Calculated properties

1. TiGeSi (Cmcm), element: Si, hole: whole: r²SCAN, with a whole hole first inflection point of the Si K-edge with a full core hole 1839.4 eV, photon energy of the first Si K-edge NEXAFS peak (FCH) 1843.3 eV, Si K-edge XANES first-peak cross section (full core hole) 0.204 Mb, Si K-edge XAS energy at maximum intensity, E_max (FCH) 1843.3 eV